Calculated properties

| Compound | Space group | Case | Method | Result |
|---|---|---|---|---|
| Cs₃RhCl₆ | R-3 | - | PET-MAD-S 1.6 (machine-learned potential) | elastic tensor component C44 6.60 GPa; isotropic Poisson ratio (VRH) 0.390; v_L (polycrystal) 2.514 km s⁻¹; transverse sound velocity v_t of the polycrystalline aggregate 1.067 km s⁻¹; Debye temperature derived from elastic moduli 110.8 K |
| Ca2SrUO6 | R-3 | - | MACE-MPA-0 (machine-learned potential) | elastic tensor component C44 40.66 GPa; isotropic Poisson ratio (VRH) 0.293; v_L (polycrystal) 5.366 km s⁻¹; transverse sound velocity v_t of the polycrystalline aggregate 2.905 km s⁻¹; Debye temperature derived from elastic moduli 381.0 K |
| Mg₂SnS₄ | P-3m1 | - | MACE-MPA-0 (machine-learned potential) | elastic tensor component C44 21.11 GPa; isotropic Poisson ratio (VRH) 0.298; v_L (polycrystal) 4.982 km s⁻¹; transverse sound velocity v_t of the polycrystalline aggregate 2.671 km s⁻¹; Debye temperature derived from elastic moduli 315.6 K |
| Hf₄Ru₃Zn | P4/mmm | - | SevenNet-l3i5 (machine-learned potential) | elastic tensor component C44 35.55 GPa; isotropic Poisson ratio (VRH) 0.404; v_L (polycrystal) 4.034 km s⁻¹; transverse sound velocity v_t of the polycrystalline aggregate 1.620 km s⁻¹; Debye temperature derived from elastic moduli 210.6 K |
| RhAg₂Cu₃ | P3m1 | - | MACE-MPA-0 (machine-learned potential) | elastic tensor component C44 32.83 GPa; isotropic Poisson ratio (VRH) 0.341; v_L (polycrystal) 4.263 km s⁻¹; transverse sound velocity v_t of the polycrystalline aggregate 2.093 km s⁻¹; Debye temperature derived from elastic moduli 286.4 K |
| RbKZnTe | F-43m | same cell size and shape as RbKHgTe | PBEsol | elastic tensor component C44 11.69 GPa; isotropic Poisson ratio (VRH) 0.253; v_L (polycrystal) 2.671 km s⁻¹; transverse sound velocity v_t of the polycrystalline aggregate 1.536 km s⁻¹; Debye temperature derived from elastic moduli 153.9 K |
| PtPd3Ge2Si2 | P4mm | - | PET-OMat-S (machine-learned potential) | elastic tensor component C44 57.61 GPa; isotropic Poisson ratio (VRH) 0.370 |
| ordered Al₀.₅In₀.₅S | R3m | - | LDA | elastic tensor component C44 32.95 GPa; isotropic Poisson ratio (VRH) 0.251; v_L (polycrystal) 5.131 km s⁻¹; transverse sound velocity v_t of the polycrystalline aggregate 2.959 km s⁻¹; Debye temperature derived from elastic moduli 364.2 K |